Calculated properties

## Cu_Si substitution at the CSL Σ5 (310)[001] symmetric tilt boundary in CaF2-structured NiSi<sub>2</sub>, 1 solute atom per 0.92 nm²
PBEsol results
remark: not checked against measurements
ΔE<sub>seg</sub> for the lowest-energy segregation site, bulk NiSi<sub>2</sub> substitutional reference (negative = attractive): 0.32 eV